m-ZrO2, Mo substituting for Zr, spin-polarized, total moment 2 μB at charge state 0 and 3 μB at charge state -1 / HSE06 (remark: the host also self-traps holes; such values missed their lab check) / emission FWHM at 0 K for hole capture in charge state -1: 0.50 eV
a shorted capacitor of tetragonal (P4mm) PbTiO3 (001) between Pt(001) electrodes, 17 cation planes thick, ending in PbO, at -3% biaxial strain, fcc Pt strained to fit the film, abrupt single-domain model, planes counted from the interface that the polarization points away from / r²SCAN+rVV10 (remark: not checked against measurements) / polar cation–anion off-centring along the film normal in cation layer 1: 0.55 Å / polar cation–anion off-centring along the film normal in cation layer 2: 0.47 Å / polar cation–anion off-centring along the film normal in cation layer 3: 0.66 Å / polar cation–anion off-centring along the film normal in cation layer 4: 0.48 Å / polar cation–anion off-centring along the film normal in cation layer 5: 0.67 Å / polar cation–anion off-centring along the film normal in cation layer 6: 0.48 Å
reaction MoO2I2* + Zn* → MoO2I* + ZnI* on the Mo(110) surface / harmonic transition-state theory on r²SCAN+rVV10//rev-vdW-DF2 (remark: the same calculation in rev-vdW-DF2 missed its lab check on barriers; a bond is so stretched that an adsorbate may be little more than its pieces; the barrier may be too low, as DFT didn't follow the whole path) / log10 of the reverse rate coefficient in s⁻¹ per surface site at 300 °C, for unit coverages of the reacting species: 2.8
t-Hf0.5Zr0.5O2:Ba (P42/nmc) with 3.12% Ba on the cation sublattice and 1.56% charge-compensating V_O on the O sublattice, coherent with the (001) plane of the polar phase at 0% biaxial strain, in its own most stable orientation, one SQS supercell (Zr16Hf15BaO63) / LDA (remark: the same calculation in r2SCAN+rVV10 missed its lab check; the tetragonal cell is distorted, and is tetragonal only on average) / average clamped static dielectric constant: 32.9 / static ε_zz at fixed strain, z along the film normal and the fourfold axis normal to z: 34.4 / ε_min^S (static, smallest principal value): 29.3 / median principal value of the static relative permittivity tensor, constant strain: 32.9 / largest principal static ε_r at constant strain: 36.3